With r²SCAN, we obtain for the (001) surface of Ca2RhNbO6 (calcium rhodium niobium oxide) in P21/c, no. 14 a surface formation energy of 1.4 J/m².
With PET-MAD corrected by r2SCAN, by classical dynamics, we obtain for Cu7N16Se12Zr16 in R3m, no. 160 (element: Cu, temperature: 600, vacancies: 0) a log₁₀ D*_Cu (600 K, perfect crystal, value or upper limit) of -5.46 log₁₀ of cm²/s and an activation energy for Cu diffusion in the perfect crystal from MD with a DFT-corrected potential of 0.19 eV.
With G₀W₀@r2SCAN, we obtain for NaAlSi2N4 in Pc a calculated Eg (G0W0) of 5.54 eV.
With r2SCAN+rVV10, we obtain for NaSr4Ni6Cd in P-3m1 (remark: the magnetic order is undecided) a net magnetization of 0.2 μ_B/atom.
With r2SCAN+rVV10, we obtain for KGdO2 (potassium gadolinium oxide) in R-3m, no. 166 a shear modulus of elasticity of 52 GPa and a Young's modulus of 131 GPa.
Calculations on Be2V2O7 in P-1 with r2SCAN+rVV10 yield a calculated bandgap energy of 2.4 eV.
Calculations on the (0001) surface of KLiAgSbS4 in P31 with r2SCAN+rVV10 (remark: may be polar) yield a surface formation energy of 0.5 J/m².
Calculations on Sc7W3O20 (scandium tungsten oxide) in P21212, no. 18 with r2SCAN+U yield a shear modulus of elasticity of 72 GPa and a Young's modulus of 192 GPa.
Calculations on the (301) surface of VPt8 intermetallic in I4/mmm, no. 139 with r²SCAN yield an E_vac − EF of 5.5 eV.
Calculations on SrNiGa2Ge (strontium nickel gallium germanide) in I4mm, no. 107 with r²SCAN yield an enthalpy of formation of -0.5 eV/atom.
With G₀W₀@r2SCAN (with r2SCAN's spin-orbit coupling added), we obtain for TiSnF6 in Fm-3m a calculated direct bandgap Eg,dir (G0W0 with SOC) of 5.66 eV and a calculated difference between the direct and fundamental band gaps (G0W0+SOC) of 0.00 eV.
With r²SCAN, we obtain for ScTiN2 (scandium titanium nitride) in P4/nmm, no. 129 a shear modulus of elasticity of 189 GPa and a Young's modulus of 451 GPa.